Simulation summary

tetragonal Ga3Zn4Ca2Ge (space group P-4m2, #115) was studied in r²SCAN, where its unscreened plasma energy of free electrons equals 5.66 eV, its least unscreened plasma energy over polarisations equals 4.44 eV, its lowest plasmon equals 13.13 eV, its plasmonic quality −ε1/ε2 at 633 nm equals 0.07, its sunlight absorbed by an opaque piece equals 37 % and its daylight through a 10 nm film equals 23 %.
tetragonal LaLiSb2 (space group P4/nmm, #129) was studied in r²SCAN+rVV10, where its unscreened plasma energy of free electrons equals 3.92 eV, its least unscreened plasma energy over polarisations equals 0.65 eV, its lowest plasmon equals 13.96 eV, its sunlight absorbed by an opaque piece equals 52 %, its daylight through a 10 nm film equals 39 % and its width of hyperbolic range equals 0.97 eV.
Within r²SCAN, tetragonal InCa2Ge2 (space group P4/mbm, #127) is found to have a unscreened plasma energy of free electrons of 3.76 eV, a least unscreened plasma energy over polarisations of 3.07 eV, a lowest plasmon of 12.69 eV, a plasmonic quality −ε1/ε2 at 633 nm of 0.04, a sunlight absorbed by an opaque piece of 47 % and a daylight through a 10 nm film of 26 %.
Within r²SCAN, Ca2MgAu2 (space group C2/m) is found to have a unscreened plasma energy of free electrons of 4.18 eV, a least unscreened plasma energy over polarisations of 3.97 eV, a lowest plasmon of 8.93 eV, a plasmonic quality −ε1/ε2 at 633 nm of 1.4, a sunlight absorbed by an opaque piece of 26 % and a daylight through a 10 nm film of 43 %.
Within r²SCAN, La4NiAg3 (space group P4/mmm) is found to have a unscreened plasma energy of free electrons of 4.46 eV, a least unscreened plasma energy over polarisations of 4.20 eV, a lowest plasmon of 10.88 eV, a plasmonic quality −ε1/ε2 at 633 nm of 0.15, a sunlight absorbed by an opaque piece of 42 % and a daylight through a 10 nm film of 31 %.
Within r²SCAN, hexagonal In4Mg6Ba (space group P-6m2, #187) is found to have a unscreened plasma energy of free electrons of 3.77 eV, a least unscreened plasma energy over polarisations of 3.58 eV, a lowest plasmon of 10.95 eV, a plasmonic quality −ε1/ε2 at 633 nm of 0.40, a sunlight absorbed by an opaque piece of 32 % and a daylight through a 10 nm film of 14 %.
PdZnAl (space group I4mm) was studied in r²SCAN, where its unscreened plasma energy of free electrons equals 6.90 eV, its least unscreened plasma energy over polarisations equals 5.79 eV, its lowest plasmon equals 16.10 eV, its plasmonic quality −ε1/ε2 at 633 nm equals 0.38, its sunlight absorbed by an opaque piece equals 36 % and its daylight through a 10 nm film equals 29 %.
Within r²SCAN+rVV10, Y2SnTe (space group P4/mmm) is found to have a unscreened plasma energy of free electrons of 2.72 eV, a lowest plasmon of 14.58 eV, a sunlight absorbed by an opaque piece of 58 %, a daylight through a 10 nm film of 41 %, a width of hyperbolic range of 0.00 eV and a mean interband ε2 from 800 to 2500 nm of 19.
tetragonal InPt2Ca5 (space group I4/mcm, #140) was studied in r²SCAN, where its unscreened plasma energy of free electrons equals 2.07 eV, its least unscreened plasma energy over polarisations equals 2.01 eV, its lowest plasmon equals 10.20 eV, its plasmonic quality −ε1/ε2 at 633 nm equals 0.43, its sunlight absorbed by an opaque piece equals 42 % and its daylight through a 10 nm film equals 35 %.
orthorhombic Ga3CuLa2 (space group Fmmm, #69) was studied in r²SCAN, where its unscreened plasma energy of free electrons equals 2.82 eV, its least unscreened plasma energy over polarisations equals 2.72 eV, its lowest plasmon equals 12.84 eV, its sunlight absorbed by an opaque piece equals 49 %, its daylight through a 10 nm film equals 31 % and its width of hyperbolic range equals 0.00 eV.
Within r²SCAN, tetragonal SnGa3Cu4Ca2 (space group P-4m2, #115) is found to have a unscreened plasma energy of free electrons of 5.40 eV, a least unscreened plasma energy over polarisations of 2.46 eV, a lowest plasmon of 13.12 eV, a plasmonic quality −ε1/ε2 at 633 nm of 0.98, a sunlight absorbed by an opaque piece of 30 % and a daylight through a 10 nm film of 32 %.
tetragonal Al6Zn2La (space group P4/mmm, #123) was studied in r²SCAN, where its unscreened plasma energy of free electrons equals 5.85 eV, its least unscreened plasma energy over polarisations equals 4.23 eV, its lowest plasmon equals 14.12 eV, its plasmonic quality −ε1/ε2 at 633 nm equals 0.44, its sunlight absorbed by an opaque piece equals 24 % and its daylight through a 10 nm film equals 9 %.
Within r²SCAN, tetragonal CuNi2Mg2 (space group P4/mbm, #127) is found to have a unscreened plasma energy of free electrons of 4.40 eV, a least unscreened plasma energy over polarisations of 2.94 eV, a lowest plasmon of 9.38 eV, a plasmonic quality −ε1/ε2 at 633 nm of 0.04, a sunlight absorbed by an opaque piece of 41 % and a daylight through a 10 nm film of 22 %.
Within r²SCAN, orthorhombic Ru6Sc5La (space group Immm, #71) is found to have a unscreened plasma energy of free electrons of 4.26 eV, a least unscreened plasma energy over polarisations of 3.38 eV, a lowest plasmon of 11.61 eV, a sunlight absorbed by an opaque piece of 41 %, a daylight through a 10 nm film of 29 % and a width of hyperbolic range of 0.00 eV.
Within r²SCAN, tetragonal Sn2ZnCuCa (space group I-4m2, #119) is found to have a unscreened plasma energy of free electrons of 4.65 eV, a least unscreened plasma energy over polarisations of 3.70 eV, a lowest plasmon of 13.05 eV, a sunlight absorbed by an opaque piece of 46 %, a daylight through a 10 nm film of 25 % and a width of hyperbolic range of 0.31 eV.
AuSe3 (space group Pnma) was studied in r²SCAN+rVV10, where its unscreened plasma energy of free electrons equals 2.22 eV, its least unscreened plasma energy over polarisations equals 1.09 eV, its lowest plasmon equals 16.40 eV, its sunlight absorbed by an opaque piece equals 66 %, its daylight through a 10 nm film equals 48 % and its width of hyperbolic range equals 0.04 eV.
Within r²SCAN, orthorhombic Co2MgB2 (space group Fddd, #70) is found to have a unscreened plasma energy of free electrons of 1.70 eV, a least unscreened plasma energy over polarisations of 0.91 eV, a lowest plasmon of 19.33 eV, a plasmonic quality −ε1/ε2 at 633 nm of 0.07, a sunlight absorbed by an opaque piece of 49 % and a daylight through a 10 nm film of 34 %.
LuPdIn (space group P-62m) was studied in r²SCAN, where its unscreened plasma energy of free electrons equals 4.06 eV, its least unscreened plasma energy over polarisations equals 3.31 eV, its lowest plasmon equals 6.82 eV, its plasmonic quality −ε1/ε2 at 633 nm equals 0.12, its sunlight absorbed by an opaque piece equals 43 % and its daylight through a 10 nm film equals 27 %.
orthorhombic Pt14PdGe (space group Cmmm, #65) was studied in r²SCAN, where its unscreened plasma energy of free electrons equals 6.89 eV, its least unscreened plasma energy over polarisations equals 6.09 eV, its lowest plasmon equals 23.03 eV, its plasmonic quality −ε1/ε2 at 633 nm equals 1.1, its sunlight absorbed by an opaque piece equals 21 % and its daylight through a 10 nm film equals 21 %.
Within r²SCAN, rhombohedral Pd6MgP (space group R-3, #148) is found to have a unscreened plasma energy of free electrons of 5.03 eV, a least unscreened plasma energy over polarisations of 4.92 eV, a plasmonic quality −ε1/ε2 at 633 nm of 0.30, a sunlight absorbed by an opaque piece of 40 %, a daylight through a 10 nm film of 32 % and a width of hyperbolic range of 0.00 eV.
monoclinic Cu5Ni (space group C2/m, #12) was studied in r²SCAN, where its unscreened plasma energy of free electrons equals 6.93 eV, its least unscreened plasma energy over polarisations equals 6.88 eV, its lowest plasmon equals 10.55 eV, its plasmonic quality −ε1/ε2 at 633 nm equals 0.73, its sunlight absorbed by an opaque piece equals 29 % and its daylight through a 10 nm film equals 28 %.
tetragonal TiP2 (space group P4/nmm, #129) was studied in r²SCAN, where its unscreened plasma energy of free electrons equals 3.73 eV, its least unscreened plasma energy over polarisations equals 1.86 eV, its lowest plasmon equals 20.53 eV, its sunlight absorbed by an opaque piece equals 45 %, its daylight through a 10 nm film equals 14 % and its width of hyperbolic range equals 0.00 eV.
Within r²SCAN, Zr4NiCu (space group I422) is found to have a unscreened plasma energy of free electrons of 3.33 eV, a least unscreened plasma energy over polarisations of 3.20 eV, a lowest plasmon of 8.88 eV, a plasmonic quality −ε1/ε2 at 633 nm of 0.60, a sunlight absorbed by an opaque piece of 33 % and a daylight through a 10 nm film of 24 %.
Within r²SCAN+rVV10, cubic ordered In0.75Ga0.25Bi (space group P-43m, #215) is found to have a unscreened plasma energy of free electrons of 3.42 eV, a lowest plasmon of 12.16 eV, a sunlight absorbed by an opaque piece of 46 %, a daylight through a 10 nm film of 19 % and a mean interband ε2 from 800 to 2500 nm of 18.